Simulation summary

Calculations on SiCl(CH3)3* dissociation to Si(CH3)3* + Cl* at the (0001) surface of cobalt with RPBE//rev-vdW-DF2 yield a TS energy vs. gas-phase reactant of 1.30 eV.